Simulation summary

Ar_i at the (111) ESF in cubic Ge (space group #227) (q = 0) was studied in PBEsol on rescaled r²SCAN geometries (VASP) (remark: not checked against measurements), where its segregation energy (on the lowest site in or beside the fault, negative if bound) equals -1.294 eV.